At the phonons at Γ and the response to a field (r2SCAN+rVV10) level, As2Se2S in C2/m shows an AMSET input static dielectric constant ε0 of 74.0 and an effective polar-optical-phonon (POP) energy of 21 meV. At the phonons at Γ and the response to a field (r2SCAN) level, LaPaS4 in R-3m shows an AMSET input static dielectric constant ε0 of 20.0 and an effective polar-optical-phonon (POP) energy of 36 meV.